Computed values

Calculations on the decomposition of adsorbed SiI$_3$OC(CH$_3$)(CHC(CH$_3$)(O)) to adsorbed SiI$_2$OC(CH$_3$)(CHC(CH$_3$)(O)) and an adsorbed iodine atom on the silicon-terminated (011) surface of IrSi (indexed with b < a < c) with RPBE//rev-vdW-DF2 (remark: not checked against measurements; a lower, chelated state may have been missed) yield a reaction energy for separately adsorbed reactants and products of -1.59 eV.